DFT results

BaCaTi2O6 (Amm2) by r²SCAN -> volume 13 Å³ per atom
Y3RhIr2ZnIn2 (Amm2) by r²SCAN -> formation energy -0.8 eV per atom
tetragonal Pd$_6$Sr$_2$As$_5$ (I4/mmm, #139) by r²SCAN -> reflectance (450 nm) 37 %, reflectance (550 nm) 48 %, reflectance (633 nm) 52 %, reflectance (650 nm) 51 %
orthorhombic C$_5$H$_7$O$_2$Tl (Iba2, #45) by r2SCAN+rVV10 -> distance to the next valence band 0.00 eV
orthorhombic PtIr$_2$Mo$_2$B$_5$ (Imm2, #44) by r²SCAN -> formation energy -0.4 eV per atom
hexagonal Fe$_3$TaB$_2$ (P6/mmm, #191) by r²SCAN -> nearest neighbours (Fe–B) 2.10 Å, nearest neighbours (Ta–B) 2.71 Å
CsLaCuCl5 (C2/c) by r2SCAN+rVV10 -> formation energy -2.1 eV per atom
RbAg2BiCl6 (R3) by r2SCAN+rVV10 -> formation energy -1.2 eV per atom
triclinic Hf$_2$ON$_2$ (P1, #1) by r2SCAN shifted to the HSE06 gap -> refractive index at 589 nm (nearly perpendicular to the ab plane) 2.70, refractive index at 589 nm (along b) 2.77, refractive index at 589 nm (at 3° from a) 3.06
Y3Rh (Cmcm) by r²SCAN -> formation energy -0.5 eV per atom
tetragonal CdTe (I4/m, #87) by r2SCAN+rVV10 -> electrons per atom (filled shells, Cd 4d) 10, band centre from the valence band top (filled shells, Cd 4d) -8.42 eV, electrons per atom (filled shells, Te 5s) 1.9, band centre from the valence band top (filled shells, Te 5s) -10.73 eV, electrons per atom (filled shells, Te 5p) 5.1, band centre from the valence band top (filled shells, Te 5p) -1.93 eV
Na2NiCoF8 (Cmmm) by r2SCAN+U -> distance to the next valence band of its spin 0.06 eV
laurionite-type BaOHCl by r2SCAN shifted to the HSE06 gap -> onset of direct absorption at 1 per μm 6.97 eV, calculated onset above band gap 0.36 eV, onset of direct absorption at 10 per μm 7.38 eV, direct absorption at 589 nm 0.00 per μm, efficiency of an ideal solar cell 0.5 μm thick by direct absorption 0.0 %
rhombohedral InPd$_3$Ba$_2$ (R$\bar{3}$m, #166) by r²SCAN -> mean Bader basin volume (Ba) 24.7 Å³, mean Bader basin volume (Pd) 23.5 Å³, mean Bader basin volume (In) 22.2 Å³
triclinic InAg$_2$AsS$_4$ (P1, #1) by r²SCAN -> energy above hull 67 meV/atom, cohesive energy 3.16 eV/atom, density 5.27 g/cm³
CaAgCu2F8 (I-4) by r2SCAN+U -> mean Bader charge (Ag) 1.33 e, mean Bader charge (Ca) 1.70 e, mean Bader charge (Cu) 1.42 e, mean Bader charge (F) -0.73 e
orthorhombic AlIn$_3$F$_6$ (Immm, #71) by r²SCAN -> electron mass (along c) 0.51 m_e, electron mass (along a) 0.54 m_e, electron mass (along b) 0.71 m_e
monoclinic NpSrRb$_2$S$_4$ (P2/m, #10) by HSE -> calculated least direct gap 2.65 eV
monoclinic Sn$_2$IrLa$_4$ (C2/m, #12) by r²SCAN -> interband ε2 (3 eV) 13, interband ε2 (5 eV) 10
tetragonal AuNiLa$_2$N (P4/mmm, #123) by r²SCAN -> magnetic moment 0.2 μB per atom
orthorhombic Ga$_2$InRh (Cmcm, #63) by r²SCAN -> states at the Fermi level 0.29 per eV per atom
CaGa2I6 (R3) by r2SCAN+rVV10 -> hole mass (in the ab plane) 2.8 m_e, hole mass (along c) 1.7 m_e
trigonal Sc$_3$NS$_2$ (P$\bar{3}$m1, #164) by r²SCAN -> resistivity times mean free path along worst axis 15.3 ×10⁻¹⁶ Ω m²
monoclinic Tc$_2$FeKO$_8$ (C2/m, #12) by r2SCAN+U -> field gradient Vzz (Tc) 2.33 ×10²¹ V/m², field gradient's asymmetry (Tc) 0.31, quadrupole coupling size (Tc) 7.28 MHz, highest NQR line (Tc) 1.20 MHz